{"compound": "monazite TbPO4", "method": "PET-OMat corrected by r2SCAN, by classical dynamics at 300 K", "linear thermal expansion at 300 K in dynamics under a potential corrected by DFT [10⁻⁶/K]": 10.1}
{"compound": "popovite (Cu5O2(AsO4)2)", "method": "PET-OMat corrected by r2SCAN, by classical dynamics at 300 K", "linear thermal expansion at 300 K in dynamics under a potential corrected by DFT [10⁻⁶/K]": 11.5}
{"compound": "CaZrN2", "space_group": "I4_1/amd, No. 141", "system": "temperature: 1600", "method": "PET-MAD corrected by r2SCAN, by classical dynamics at 300 K", "linear thermal expansion at 300 K in dynamics under a potential corrected by DFT [10⁻⁶/K]": 8.7}
{"compound": "Sr12Zn2Co6O25", "space_group": "C2/m", "method": "PET-OMat corrected by r2SCAN+U, by classical dynamics at 300 K", "linear thermal expansion at 300 K in dynamics under a potential corrected by DFT [10⁻⁶/K]": 16.9}
{"compound": "MgVO3", "space_group": "P-1, No. 2", "system": "temperature: 1200", "method": "PET-OMat corrected by r2SCAN, by classical dynamics at 300 K", "linear thermal expansion at 300 K in dynamics under a potential corrected by DFT [10⁻⁶/K]": 3.8}